Computed values

Crystal; Symmetry; Method; Remark; ΔE_f [eV per atom]
InGa5Sb6; Cm; GGA-PBEsol; -; -0.09
cubic Rb4ZrSe4; P-43m; optB88-vdW; doubtful: it includes the strain energy of another functional's geometry; -1.31
orthorhombic ZrSi3CGe3; Pmm2; GGA-PBE; doubtful: it includes the strain energy of another functional's geometry; 0.09
orthorhombic Al7PAs6; Imm2; PET-OMat-S (machine-learned potential); -; -0.50
V6CoNi; Pm-3; GGA-PBE; -; -0.18
monoclinic Sb2STe2; Cm; revTPSS; doubtful: it includes the strain energy of another functional's geometry; -0.13
monoclinic TiNi3Si3Ge; Pm; GGA-PBEsol; doubtful: it includes the strain energy of another functional's geometry; -0.41
monoclinic Hg5ZnSSe5; Pm; GGA-PBE; -; -0.26